Calculated properties

According to DFT-PBEsol, TaRu2In (Fm-3m) (remark: without LO-TO splitting) has a highest zone-center phonon of 226 cm⁻¹.
At the DFT-r2SCAN level, MoCo2 (Cmcm, #63) (remark: without LO-TO splitting) shows a highest zone-center phonon of 291 cm⁻¹.
At the PET-OMat-S (machine-learned potential) level, Ni7Al (I4/mmm, #139) (remark: without LO-TO splitting) shows a highest zone-center phonon of 331 cm⁻¹.
According to DFT-PBEsol, AlB2-type ZrB2 (-1.6% uniaxial strain along [1-100]) (remark: without LO-TO splitting) has a highest zone-center phonon of 832 cm⁻¹.
At the DFT-PBEsol level, Ag2PtF6 (R-3) (+0.75% shear strain between [1-100] and [0001]) (remark: without LO-TO splitting) shows a highest zone-center phonon of 555 cm⁻¹.
At the HSE03 level, Mn2FePb (F-43m) (remark: not the ground state; without LO-TO splitting) shows a highest zone-center phonon of 165 cm⁻¹.
According to MACE-MPA-0 (machine-learned potential), ordered Rb0.5Li0.5NaSe0.5S0.5 (Imm2, #44) (remark: without LO-TO splitting) has a highest zone-center phonon of 372 cm⁻¹.
According to PET-OMAD-S (machine-learned potential), Sn3Ge4C (P3m1, #156) (+2% uniaxial strain along [0001]) (remark: without LO-TO splitting) has a highest zone-center phonon of 559 cm⁻¹.